- BaPd2Si in R-3m: DFT (PBEsol) B0 72 GPa
- hexagonal Zn3SeTe2 in P63mc: Stillinger-Weber (force field) B0 69 GPa